DFT results

rutile-phase TiO2, (111) film at 50% of the full misfit strain on RhO2, space group C2/m | r2SCAN+rVV10 (remark: not checked against measurements; its symmetry isn't settled) | total-energy difference (strained minus stress-free cell) 6.3 meV per formula unit | average in-plane stress (tensile positive) -2.3 GPa | in-plane strain imposed via the basal lattice parameter (positive = tensile) -1.22 % | in-plane lattice-mismatch strain via c (negative if compressive) 2.28 %